Calculations on U3PbTl4O12 in Im-3m with r2SCAN + SOC yield a magnitude of the valence-band spin splitting of 0.00 meV, a valence-band linear Rashba/Dresselhaus spin-splitting coefficient of 0.00 eV Å, a SOC-induced conduction-band spin splitting of 0.00 meV and a conduction-band spin-splitting coefficient α of 0.00 eV Å.

With r2SCAN meta-GGA, we obtain for Sc4Pd2Zn in R-3m a ħω_p of 3.01 eV, a v_F,rms of 3.43 ×10⁵ m/s, a ρ_0λ product of 19.5 ×10⁻¹⁶ Ω m², a ħω_p,min of 2.91 eV, a maximum plasma frequency of 3.18 eV and a figure of merit ρλ along the optimal transport axis of 16.8 ×10⁻¹⁶ Ω m².

Calculations on Pt2TaTi5 in P-4m2 with r2SCAN meta-GGA yield an elastic stiffness C11 of 269 GPa, an elastic stiffness C12 of 107 GPa, an elastic stiffness C13 of 114 GPa, an elastic stiffness C33 of 335 GPa, an elastic stiffness C44 of 72.5 GPa and an elastic stiffness C66 of 74.2 GPa.

With r2SCAN meta-GGA, we obtain for Ca5Zn3 in I4/mcm a logarithmic volume derivative of the magnetic moment of -0.80 and an inverse volume compressibility of 29.1 GPa.

With r2SCAN+rVV10, we obtain for claudetite (arsenious oxide) a density-of-states mass of conduction electrons of 3.0 mₑ, an effective conduction band density of states (300 K) of 1.3e+20 cm^-3, an energy separation between the two lowest conduction bands of 0.15 eV, an effective mass of holes of 2.5 mₑ, a density of states effective mass of holes of 2.3 mₑ and an effective density of states at the valence band edge at 300 K of 9e+19 cm^-3.

Calculations on GaSnF5 in Immm with r2SCAN meta-GGA yield a hydrostatic pressure coefficient of the energy gap of -65.9 meV/GPa, a calculated volume deformation potential of the band gap a_V of 5.05 eV, a calculated V(∂E_g^dir/∂V) of 2.93 eV and an inverse volume compressibility of 76.7 GPa.

Calculations on GaTeI7 in Pc with r2SCAN+rVV10 yield an electron effective mass along b of 0.74 mₑ and an effective electron mass in the a direction of 0.89 mₑ.

With r2SCAN meta-GGA, we obtain for Al (aluminium) in I4/mmm a g(E_F) of 0.40 per eV per atom.